We ran DFT-r2SCAN on a F interstitial defect in Al₈Ge [I4/mmm, no. 139] (remark: sensitive to the k-mesh) and found that its binding energy (BE) of one additional F atom is 2.54 eV. We ran DFT-r2SCAN on a F interstitial defect in CaGdO₂ [R3̄m, no. 166] and found that its binding energy (BE) of one additional F atom is 4.12 eV, its ΔV on adding one F atom is 15.8 Å³ and its change in total magnetization of the cell upon insertion of one F atom is 1 μ_B. When a F interstitial defect in Y₂PtGe [P2₁/m, no. 11] is calculated with DFT-r2SCAN, the binding energy (BE) of one additional F atom is 4.31 eV, the ΔV on adding one F atom is 5.2 Å³ and the change in total magnetization of the cell upon insertion of one F atom is 0.00 μ_B. When a F interstitial defect in HfZr₅N₅ [C2/m, no. 12] is calculated with DFT-r2SCAN, the binding energy (BE) of one additional F atom is 3.08 eV, the ΔV on adding one F atom is 3.0 Å³ and the change in total magnetization of the cell upon insertion of one F atom is 0.00 μ_B. When a F interstitial defect in Ta₃AlC [Cmcm, no. 63] is calculated with DFT-r2SCAN, the binding energy (BE) of one additional F atom is 1.39 eV, the ΔV on adding one F atom is 8.1 Å³ and the change in total magnetization of the cell upon insertion of one F atom is 0.00 μ_B. When interstitial F in β-Nb2C [P-31m] is calculated with DFT-r2SCAN, the binding energy (BE) of one additional F atom is 1.28 eV, the ΔV on adding one F atom is 4.1 Å³ and the change in total magnetization of the cell upon insertion of one F atom is 0.00 μ_B. When interstitial F in PtB [R-3m] is calculated with DFT-r2SCAN (remark: with the framework broken), the binding energy (BE) of one additional F atom is 0.39 eV. We ran DFT-r2SCAN on a F interstitial defect in Sc₃Ge₄ [Cmcm, no. 63] and found that its binding energy (BE) of one additional F atom is 3.11 eV, its ΔV on adding one F atom is 8.9 Å³ and its change in total magnetization of the cell upon insertion of one F atom is 0.00 μ_B. When a F interstitial defect in Cd₂TeSe [P4̄m2, no. 115] is calculated with r²SCAN+rVV10, the binding energy (BE) of one additional F atom is 2.37 eV, the ΔV on adding one F atom is -0.8 Å³ and the change in total magnetization of the cell upon insertion of one F atom is 0.00 μ_B. When a F interstitial defect in Hf₅ZrN₅ [C2/m, no. 12] is calculated with DFT-r2SCAN (remark: with one N atom pushed out of its site, with the framework broken), the binding energy (BE) of one additional F atom is 2.40 eV. We ran DFT-r2SCAN on a F interstitial defect in Ru₇B₃ [P6₃mc, no. 186] and found that its binding energy (BE) of one additional F atom is -0.81 eV, its ΔV on adding one F atom is 11.5 Å³ and its change in total magnetization of the cell upon insertion of one F atom is 0.00 μ_B. When interstitial F in Zr2TaC3 [I4/mmm] is calculated with DFT-r2SCAN (remark: with one C atom pushed out of its site, with the framework broken), the binding energy (BE) of one additional F atom is 0.64 eV. We ran DFT-r2SCAN on interstitial F in TaRu7 [P-6m2] and found that its binding energy (BE) of one additional F atom is -1.43 eV, its ΔV on adding one F atom is 13.3 Å³ and its change in total magnetization of the cell upon insertion of one F atom is 0.00 μ_B. We ran r²SCAN+rVV10 on a F interstitial defect in Hg₃CdTe₄ [P4̄3m, no. 215] and found that its binding energy (BE) of one additional F atom is 2.01 eV, its ΔV on adding one F atom is -3.5 Å³ and its change in total magnetization of the cell upon insertion of one F atom is 0.00 μ_B. We ran DFT-r2SCAN on a F interstitial defect in Hf₄CO [P2₁/c, no. 14] and found that its binding energy (BE) of one additional F atom is 3.14 eV, its ΔV on adding one F atom is 8.4 Å³ and its change in total magnetization of the cell upon insertion of one F atom is 0.00 μ_B. When a F interstitial defect in Hf₅CN₄ [R3̄m, no. 166] is calculated with DFT-r2SCAN, the binding energy (BE) of one additional F atom is 0.26 eV, the ΔV on adding one F atom is 11.7 Å³ and the change in total magnetization of the cell upon insertion of one F atom is 0.00 μ_B. When a F interstitial defect in ScPd₁₅Cu₄ [P4/mmm, no. 123] is calculated with DFT-r2SCAN, the binding energy (BE) of one additional F atom is 0.86 eV, the ΔV on adding one F atom is 13.9 Å³ and the change in total magnetization of the cell upon insertion of one F atom is 0.00 μ_B. When interstitial F in Sc2InN [P63/mmc] is calculated with DFT-PBEsol, the binding energy (BE) of one additional F atom is 3.48 eV, the ΔV on adding one F atom is 10.4 Å³ and the change in total magnetization of the cell upon insertion of one F atom is 0.00 μ_B. We ran DFT-r2SCAN on a F interstitial defect in ScHf₄N₅ [R3̄m, no. 166] and found that its binding energy (BE) of one additional F atom is 0.81 eV, its ΔV on adding one F atom is 11.5 Å³ and its change in total magnetization of the cell upon insertion of one F atom is 0.00 μ_B. We ran DFT-r2SCAN on a F interstitial defect in SrLaGa₄ [P6/mmm, no. 191] and found that its binding energy (BE) of one additional F atom is 4.43 eV, its ΔV on adding one F atom is 8.0 Å³ and its change in total magnetization of the cell upon insertion of one F atom is 0.00 μ_B. We ran DFT-r2SCAN on a F interstitial defect in orthorhombic ditungsten carbide and found that its binding energy (BE) of one additional F atom is -0.38 eV, its ΔV on adding one F atom is 10.6 Å³ and its change in total magnetization of the cell upon insertion of one F atom is 0.00 μ_B. We ran DFT-r2SCAN on a F interstitial defect in Ta₂NbC₂ [C2/c, no. 15] and found that its binding energy (BE) of one additional F atom is 1.59 eV, its ΔV on adding one F atom is 6.4 Å³ and its change in total magnetization of the cell upon insertion of one F atom is 0.00 μ_B. When a F interstitial defect in Mo₈Ga₄₁ [R3̄, no. 148] is calculated with DFT-r2SCAN (remark: with the framework broken), the binding energy (BE) of one additional F atom is 3.31 eV. We ran DFT-r2SCAN on a F interstitial defect in Ti₂ZnN [Cmcm, no. 63] and found that its binding energy (BE) of one additional F atom is 3.00 eV, its ΔV on adding one F atom is 7.1 Å³ and its change in total magnetization of the cell upon insertion of one F atom is 0.00 μ_B.